DFT results

crystal & system & method & remark & impurity segregation energy at its preferred segregation site, relative to its preferred site in bulk molybdenum (negative if bound) [eV] \\
\hline
B-doped Σ5 (310)[001] symmetric tilt grain boundary in bcc Mo & 1.27 solute atoms per nm² & r²SCAN & this method missed its lab check & -3.37 \\